{"formula": "amorphous HfO2 with 6.7 OH per nm²", "case": "reaction O-H* + HfCp(NMe2)3 → O-Hf(C5H5)(NMe2)2* + HNMe2 (HfCp(NMe2)3 = (cyclopentadienyl)tris(dimethylamido)hafnium) at a full inhibitor layer of HCOOH (bound by HCOOH + OH* → CHO2* + H2O; 6.7 per nm²), less one molecule per cell,, 1.19 nm² cell", "xc": "r2SCAN+rVV10", "remark": "a surface atom is drawn up, over an unknown barrier; one patch of a glass that a learned potential made; other bonds change too", "reacting H-N distance at the transition state [Å]": 1.34, "reacting Hf-O distance at the transition state [Å]": 2.14, "reacting O-H distance at the transition state [Å]": 1.20, "reacting Hf-N distance at the transition state [Å]": 2.13}
{"formula": "methylated amorphous SiO2 (a model of SiOCH), with 2.8 Si-CH3 and 1.4 OH per nm²", "case": "reaction O-H* + Ta(NtBu)(NMe2)3 → O-Ta(NHtBu)(NMe2)3* (Ta(NtBu)(NMe2)3 = (tert-butylimido)tris(dimethylamido)tantalum) at a full inhibitor layer of (dimethylamino)trimethylsilane (bound by SiMe3(NMe2) + H* → SiC3H9* + C2H7N; 0.7 per nm²), 1.45 nm² cell", "xc": "r2SCAN+rVV10", "remark": "one patch of a glass that a learned potential made; the slab may have a lower form", "reacting H-N distance at the transition state [Å]": 1.39, "reacting Ta-O distance at the transition state [Å]": 2.46, "reacting O-H distance at the transition state [Å]": 1.16}
{"formula": "NH₂/NH-terminated amorphous Si₃N₄ (4.3 NH₂/nm², 4.3 NH/nm²)", "case": "reaction N-H* + Ru(EtCp)(NC4H4) → N-Ru(EtCp)* + pyrrole (Ru(EtCp)(NC4H4) = (ethylcyclopentadienyl)(pyrrolyl)ruthenium) at a full inhibitor layer of acetylacetone (enol) (bound by Hacac + NH2* → C5H7O2* + NH3; 3.4 per nm²), less one molecule per cell,, slab cell with a surface area of 1.16 nm²", "xc": "r2SCAN+rVV10", "remark": "one patch of a glass that a learned potential made; the slab has a lower form", "reacting H-N distance at the transition state (shorter of two) [Å]": 1.28, "reacting H-N distance at the transition state (longer of two) [Å]": 1.34, "reacting Ru-N distance at the transition state (shorter of two) [Å]": 2.23, "reacting Ru-N distance at the transition state (longer of two) [Å]": 2.23, "reacting Ru-C distance at the transition state (shortest of 4) [Å]": 2.37, "reacting Ru-C distance at the transition state (longest of 4) [Å]": 3.60}